LiBrO3 in Pnma, orthorhombic
functional: DFT (r2SCAN)
net magnetization: 0.00 μB/atom

LiMgRuSn in F-43m
functional: DFT (r2SCAN)
volume per atom: 16.1 A^3/atom

MnNiAs in Pnma, orthorhombic, element: Ni
functional: PET-OMat, harmonic (on a structure that the potential relaxed and DFT didn't)
minimum optical mode frequency at Γ from a machine-learning force field (MLFF, imaginary modes negative): 84 cm⁻¹
MLIP highest zone-center phonon frequency without the non-analytical correction: 295 cm⁻¹
lowest cell-doubling zone-boundary phonon frequency (MLIP, imaginary modes shown as negative): 51 cm⁻¹
largest imaginary phonon frequency from a machine-learning potential (given as negative, 0 if none): 0 cm⁻¹
phonon ω_max (MLIP): 296 cm⁻¹
average vibrational frequency calculated with a machine-learned force field: 177 cm⁻¹

RbTiSe2 in R-3m, rhombohedral
functional: DFT (r2SCAN)
net magnetization: 0.00 μB/atom